## cubic RbBaZnIO6 (space group F-43m)
r2SCAN results
crystallographic density D_x: 6.36 g cm⁻³
decomposition energy (negative if stable): 57 meV per atom
atomization energy per atom: 3.74 eV atom⁻¹

## triclinic Ag3S2O7 (space group P-1)
r2SCAN results
crystallographic density D_x: 4.83 g cm⁻³
decomposition energy (negative if stable): 31 meV per atom
atomization energy per atom: 3.85 eV atom⁻¹

## tetragonal BaScO2 (space group P4/nmm)
r2SCAN results
crystallographic density D_x: 5.07 g cm⁻³
decomposition energy (negative if stable): 232 meV per atom
atomization energy per atom: 5.86 eV atom⁻¹
density of states at the Fermi energy: 0.35 per eV per atom

## tetragonal Ru16Si16H (space group I4/mmm), NSP calculation
r2SCAN results
crystallographic density D_x: 8.56 g cm⁻³
atomization energy per atom: 5.95 eV atom⁻¹
density of states at the Fermi energy: 0.151 per eV per atom

## tetragonal RbCuTe (space group P4/nmm)
r2SCAN+rVV10 results
crystallographic density D_x: 5.36 g cm⁻³
decomposition energy (negative if stable): 96 meV per atom
atomization energy per atom: 3.08 eV atom⁻¹

## La2B12H (space group P4/mmm)
r2SCAN results
crystallographic density D_x: 4.63 g cm⁻³
atomization energy per atom: 6.12 eV atom⁻¹
density of states at the Fermi energy: 0.12 per eV per atom

## rhombohedral Mg2In2Se5 (space group R3m)
r2SCAN+rVV10 results
crystallographic density D_x: 4.87 g cm⁻³
decomposition energy (negative if stable): 76 meV per atom
atomization energy per atom: 3.46 eV atom⁻¹

## NaAlSi2C3 (space group P42/mmc)
r2SCAN results
crystallographic density D_x: 2.86 g cm⁻³
decomposition energy (negative if stable): 208 meV per atom
atomization energy per atom: 5.28 eV atom⁻¹

## AgBF4 (space group I-4)
r2SCAN results
crystallographic density D_x: 4.49 g cm⁻³
decomposition energy (negative if stable): 28 meV per atom
atomization energy per atom: 4.55 eV atom⁻¹

## orthorhombic RhSn10Ge4SbO32 (space group Fmmm)
r2SCAN results
crystallographic density D_x: 6.79 g cm⁻³
decomposition energy (negative if stable): 39 meV per atom
atomization energy per atom: 4.81 eV atom⁻¹

## orthorhombic K2NaInSb2 (space group Ibam)
r2SCAN results
crystallographic density D_x: 3.68 g cm⁻³
decomposition energy (negative if stable): 14 meV per atom
atomization energy per atom: 2.33 eV atom⁻¹
experiment: K2NaInSb2 (phase not stated): density = 3.784 g/cm³ (calculated from X-ray cell)

## LiOsO4 (space group Cmmm)
r2SCAN results
crystallographic density D_x: 6.71 g cm⁻³
decomposition energy (negative if stable): 103 meV per atom
atomization energy per atom: 4.79 eV atom⁻¹

## hexagonal Sc2Te2Se (space group P63/mmc)
r2SCAN results
crystallographic density D_x: 4.93 g cm⁻³
decomposition energy (negative if stable): 82 meV per atom
atomization energy per atom: 4.56 eV atom⁻¹

## BeInAlSiP4 (space group I-4)
r2SCAN results
crystallographic density D_x: 3.21 g cm⁻³
decomposition energy (negative if stable): 36 meV per atom
atomization energy per atom: 3.97 eV atom⁻¹

## Ir2SnSb4Te (space group Pnnm)
r2SCAN results
crystallographic density D_x: 9.08 g cm⁻³
decomposition energy (negative if stable): 1 meV per atom
atomization energy per atom: 4.16 eV atom⁻¹

## cubic V3Ni (space group Pm-3n)
r2SCAN results
crystallographic density D_x: 7.03 g cm⁻³
decomposition energy (negative if stable): -41 meV per atom
atomization energy per atom: 4.84 eV atom⁻¹
density of states at the Fermi energy: 0.96 per eV per atom